Simulation summary

Formula & Space group & System & Theory & Remark & ρ_0 [μΩ·cm] & Residual resistivity per unit defect concentration [μΩ cm per % of sites] \\
\hline
TiSi2 & Fddd & randomly placed interstitial C atoms, 6.2 per 100 lattice sites, atoms at rest, averaged over directions & LDA + Kubo-Greenwood on PBEsol geometries & not checked against measurements; a cell changed shape, which a film might not allow & 130 & 21 \\
NiAl & No. 221 & N atoms randomly occupying interstitial sites, defect-to-lattice-site ratio 11.8:100, frozen ions, orientationally averaged & r²SCAN + Kubo-Greenwood on PBEsol geometries & not checked against measurements & 166 & 14 \\
Ta₂N & No. 164 & random substitution of nitrogen by hydrogen, N-site fraction 9%, overall site fraction 3.0/100, no phonons, direction-averaged & LDA + Kubo-Greenwood on PBEsol geometries & not checked against measurements & 38.7 & 13 \\
Ir & No. 225 & B atoms randomly occupying interstitial sites, defect-to-lattice-site ratio 5.8:100, frozen ions, orientationally averaged & LDA + Kubo-Greenwood on PBEsol geometries & not checked against measurements; spin-orbit coupling, which is left out, would probably raise it & 10.5 & 1.8 \\
CuAl₂ & No. 140 & H atoms randomly occupying interstitial sites, defect-to-lattice-site ratio 6.2:100, frozen ions, orientationally averaged & PBEsol + Kubo-Greenwood & not checked against measurements & 11.2 & 1.8 \\
NiSi₂ & No. 225 & random substitution of nickel by silicon, Ni-site fraction 17%, overall site fraction 5.8/100, no phonons, direction-averaged & PBEsol + Kubo-Greenwood & not checked against measurements; a cell changed shape, which a film might not allow & 73.1 & 13 \\